{"compound": "monoclinic Sn₂SiGeO₆", "space_group": "#12", "method": "r²SCAN0", "remark": "doubtful: it includes the strain energy of another functional's geometry", "alloy formation enthalpy from the Cmcm parent compounds SnGeO₃ and SnSiO₃ [meV/atom]": 12.57}